First-principles data

Al3CuTi2W2 (P4mm) | DFT-r2SCAN | calculated density: 8.355 g/cm^3 | mean distance to the closest neighbouring atom: 2.680 Å | cell parameter a: 3.789 Å | c-axis length: 8.415 Å | ⟨d⟩ from the Ti site to its 12 NNs: 2.790 Å
AuCsKP (Ama2) | DFT-HSE06 (remark: doubtful: it includes the strain energy of another functional's geometry) | formation energy from the elements: -0.47 eV atom⁻¹
CaS2Sc (P4/mmm), constrained to the CaYS2 lattice | LAK | computed E_gap: 0.00 eV
NiSbTi (F-43m) | DFT-HSE06 | computed E_gap: 0.00 eV
Co4Ge4NbTa3 (P-43m), +1% strain along the [110] axis, no transverse cell relaxation | DFT-PBEsol | total energy per atom referenced to zero strain: 1.618 meV/atom | σ (uniaxial, tension positive): 3.430 GPa
BaMoAsO6 (P312) | DFT-PBEsol (remark: doubtful) | isotropic shear modulus μ (Hill approximation): 38.73 GPa | VRH-averaged elastic modulus E: 102.4 GPa | elastic stiffness c11: 221.0 GPa | elastic stiffness c12: 116.3 GPa | elastic stiffness c13: 46.61 GPa | elastic stiffness c33: 101.5 GPa
Zr4In3 (P6/mmm) | MACE-MPA-0 (machine-learned potential) | elastic stiffness c44: 47.11 GPa | Poisson's ratio from the Hill-averaged bulk and shear moduli: 0.263 | longitudinal sound velocity vl (polycrystalline): 4.565 km s⁻¹ | vt (polycrystal): 2.590 km s⁻¹ | ΘD (elastic): 304.5 K
PtPdSi (P4/nmm) | HSEsol+SOC | DOS within ~0.4 eV of EF: 0.097 states/eV per atom
InSSbSe2 (P3m1), shear strain of +4.5% between the [11-20] and [1-100] directions | r2SCAN+D3(BJ) | total energy per atom referenced to zero strain: 2.875 meV/atom | σ_shear: 0.711 GPa
La2Se6Tl3Y (C2/m) | DFT-r2SCAN | formation energy from the elements: -1.65 eV atom⁻¹
Br3Cl2Tl5 (C2/m) | DFT-PBEsol | static k value: 19.5
CNNb2 (Pmmn) | DFT-PBEsol | cell volume per atom: 10.8 Å3/atom